DFT results

formula	theory	relaxation energy for the first trapped electron [eV]	E$_{opt}$ of the first trapped electron [eV]	effective correlation energy U_eff [eV]	E$_{B}$ [eV]
2Si–V$_{O}$ complex in polar HfO$_{2}$ (threefold-coordinated vacancy site, Δμ(O) = −1.5 eV)	VASP (PBEsol, Makov-Payne)	1.55	2.61	-0.564	2.19